Ta(110) with adsorbed ClF3 and no other surface species or termination layer, coverage 0.81 per nm², reacted: split into Cl (on Ta) and 3 × F (on Ta), 3 Cl-F bonds opened by vdW-DF2 => closest bonding distance of adsorbate Cl to surface Ta 2.65 Å